Calculated properties

Crystal  Symmetry  Functional  Result
triclinic PbMgCd2TeSSe2  P1  GW (G0W0 from r2SCAN)  calculated bandgap 2.48 eV
Cs4AuCuAs2  C2/m  MS1  cell volume per atom 37.1 Å3/atom
MgTiRhIn  F-43m  WC  average electron effective mass 1.22 m_e
HfPdSi  P-6m2  PET-OMAD-S (machine-learned potential)  c<sub>44</sub> 81.82 GPa; highest phonon frequency at q = 0 for the cell used in the calculation 355.9 cm^-1; polycrystalline Poisson's ratio ν (Hill average) 0.305; longitudinal wave speed c<sub>L</sub> in a polycrystal 4.856 km s⁻¹; transverse acoustic velocity v<sub>T</sub> in polycrystalline form 2.573 km s⁻¹; Debye characteristic temperature from elastic data 339.2 K